Calculated properties

DFT-r2SCAN predicts that Sb_Nb (13-fold site) in a sheet of Nb2Se (1 in 16) has an a-axis lattice constant of 3.435 angstrom, a thickness d from the bottommost to the topmost atom of 7.191 angstrom, an average distance from the impurity site to the 13 nearest atoms of 3.064 angstrom and an areal strain based on area per atom of 2.525 %.
DFT-PBEsol predicts that Cr_Si (site 1 of 2) in diplatinum silicide (P-62m, hexagonal) (11.1% Cr) has an a-axis lattice constant of 6.592 angstrom, a unit-cell parameter c of 3.459 angstrom, an average distance from the impurity site to the 9 nearest atoms of 2.566 angstrom and a relative variation of the volume per atom of 0.702 %.
r2SCAN+D3(BJ) gives Cu_Zn in V2Ir3Zn (P4/mmm, tetragonal) (1 in 4) a N(E) within ~0.4 eV of EF of 0.821 states/eV per atom.
HSEsol+SOC predicts that the (100) facet of RbMgSb (P4/nmm, tetragonal) (21.8 Å film) (remark: doubtful: it includes the strain energy of another functional's geometry) has an E_surf of 0.44 J/m2.
DFT-r2SCAN predicts that a neutral Ag vacancy (5-fold site) in LaAg2Al2 (P4/nmm) (40-atom cell) has a N(E) within ~0.4 eV of EF of 0.551 states/eV per atom.
DFT-HSE06 predicts that Cu substituting for Pd (site 3 of 4) in Pd20Te7 (R-3) (1 in 20) has a N(E) within ~0.4 eV of EF of 0.326 states/eV per atom.
r2SCAN+SOC predicts that neutral V_Si (site 4 of 4) in Ti4RuNi3Si4 (Pm, monoclinic) (24-atom cell, from the pure elements) has a defect formation energy of 3.73 eV.
DFT-PBEsol predicts that AlIn2GaP3Sb (Pm, monoclinic) has a Vickers hardness (empirical model) of 5.197 GPa, a longitudinal acoustic velocity (polycrystalline average) of 4.979 km/s, a speed of sound (shear waves, polycrystal) of 2.756 km/s and an elastic Debye temperature θD of 313.5 K.
SevenNet-l3i5 (machine-learned potential) gives neutral Y_Sc (site 2 of 2) in YSc3Al2N6 (C2/m, monoclinic) (36-atom cell, from the pure elements) a defect formation energy of 0.69 eV.
DFT-r2SCAN predicts that the (110) facet of TiHfCN (P4/mmm, tetragonal) (8.8 Å film) has an average nearest-neighbor distance of 2.135 angstrom, a film thickness t from the outermost nuclear positions of 6.719 angstrom and a shortest interatomic distance d_min of 2.026 angstrom.
SOGGA gives Au_V in L12 VIr3 (1 in 8) a ΔE_sub of 3.31 eV.
DFT-HSE06 predicts that neutral Ca_La (site 1 of 4) in CaLa9Y2 (P4/mmm, tetragonal) (24-atom cell) has a N(E) within ~0.4 eV of EF of 1.209 states/eV per atom.